- Y2In3Ga3Sb8 in P3m1: mTASK (remark: doubtful: the gap is so narrow that the bands may be crossed or inverted) calculated smallest direct gap 0.144 eV